r²SCAN run on Gd3Bi0.75Sb0.25O3 in C2/m, disordered solid solution finished: E_form = -2.98 eV atom⁻¹
r²SCAN run on ZnV3O8 in P1 finished: E_form = -2.36 eV atom⁻¹
r²SCAN run on Hf2Ti2C3 (hafnium titanium carbide) in C2/m finished: E_form = -0.96 eV atom⁻¹
r²SCAN run on ferroelectric orthorhombic hafnium dioxide finished: E_form = -3.78 eV atom⁻¹; vs lab value: HfO2 (monoclinic, P21/c): formation enthalpy -1140 kJ/mol, or -3.93 eV/atom (298 K)
r²SCAN run on Ag1.917Cu1.083PSe4 in Pmn2_1, disordered solid solution finished: E_form = -0.17 eV atom⁻¹
r²SCAN run on Hf2Ge0.25Si0.75 in I4/mcm, disordered solid solution finished: E_form = -0.77 eV atom⁻¹
r²SCAN run on Mg3ZnO4 in P-43m finished: E_form = -2.53 eV atom⁻¹
r²SCAN run on Ba0.35Sr0.65MoO4 in I41/a, random alloy finished: E_form = -2.76 eV atom⁻¹
r²SCAN run on Cu0.25Mg0.75WO4 in P2/c, disordered solid solution finished: E_form = -2.43 eV atom⁻¹
r2SCAN+rVV10 run on AgIn2AsTe2 in I-4m2 finished: E_form = -0.33 eV atom⁻¹
r2SCAN+rVV10 run on C7H7N2NdO8 in P-1 finished: E_form = -1.02 eV atom⁻¹
r2SCAN+rVV10 run on ScOCl in Pmmn finished: E_form = -3.33 eV atom⁻¹; vs lab value: formation enthalpy -957.3 kJ/mol (298 K)
r2SCAN+rVV10 run on Mg0.889Zn0.111Se in F-43m, random alloy finished: E_form = -1.38 eV atom⁻¹
r²SCAN run on Lu0.25Sc0.75VO4 in I41/amd, random alloy finished: E_form = -3.16 eV atom⁻¹
r²SCAN run on chalcopyrite copper aluminum sulfide in I-42d finished: E_form = -0.97 eV atom⁻¹
r2SCAN+rVV10 run on AgIn2AsSe2 in I-4m2 finished: E_form = -0.44 eV atom⁻¹
r2SCAN+rVV10 run on SrCu intermetallic in R-3m finished: E_form = -0.05 eV atom⁻¹
r²SCAN run on Gd1.25Lu0.75O3 in Ia-3, disordered solid solution finished: E_form = -3.76 eV atom⁻¹
r²SCAN run on Ti2Ir2BiAs in Pm finished: E_form = -0.73 eV atom⁻¹
r2SCAN+rVV10 run on indium monofluoride in Pbcm finished: E_form = -1.86 eV atom⁻¹
r²SCAN run on zinc orthotitanate in P4_322 finished: E_form = -2.36 eV atom⁻¹; vs lab value: formation enthalpy -1649.8 kJ/mol (tetragonal, 298 K)
r2SCAN+rVV10 run on C4H6DyFO6 in C2/m finished: E_form = -1.39 eV atom⁻¹
r2SCAN+rVV10 run on Ta0.5Nb0.5S3 in P2_1/m, disordered solid solution finished: E_form = -0.97 eV atom⁻¹
r2SCAN+U run on YAl0.625V0.375O3 in Pnma, disordered solid solution finished: E_form = -3.55 eV atom⁻¹